Task: estimate the DFT-r2SCAN result for rhombohedral Cr7W (R-3m).
Answer: net magnetization 0.00 μ_B/atom

Q: What does DFT-r2SCAN give for tetragonal Au4MnZn5 (P4/mmm)?
A: The net magnetization is 0.00 μ_B/atom.

Q: What does DFT-r2SCAN give for rhombohedral FeNi8Y3 (R-3m)?
A: The net magnetization is 0.36 μ_B/atom.

Task: estimate the DFT-r2SCAN result for orthorhombic S3TcU (Pnma).
Answer: net magnetization 0.20 μ_B/atom

Q: What does DFT-r2SCAN give for monoclinic Au6Mn2Pd3 (C2/m)?
A: The net magnetization is 0.00 μ_B/atom.

Q: What does DFT-r2SCAN give for orthorhombic InLa2Sn (Amm2)?
A: The net magnetization is 0.25 μ_B/atom.

Q: What does r2SCAN+U give for dittmarite-type KMnPO4·H2O?
A: The net magnetization is 0.00 μ_B/atom.

Q: What does r2SCAN+U+rVV10 give for trigonal CaCl6CrK (P-31c)?
A: The net magnetization is 0.33 μ_B/atom.

Task: estimate the DFT-r2SCAN result for AgFeOSe (P4/nmm).
Answer: net magnetization 0.00 μ_B/atom

Q: What does r2SCAN+rVV10 give for hexagonal CsGdSTe (P-6m2)?
A: The net magnetization is 0.00 μ_B/atom.

Task: estimate the DFT-r2SCAN result for hexagonal IrSc3Te2Zr3 (P-62m).
Answer: net magnetization 0.08 μ_B/atom

Task: estimate the DFT-r2SCAN result for orthorhombic La3Mn4Sn4 (Immm).
Answer: net magnetization 0.00 μ_B/atom